crystal, space group, theory, shear modulus [GPa], Young's modulus [GPa]
ReIrSi2, P21, r2SCAN+rVV10, 85, 224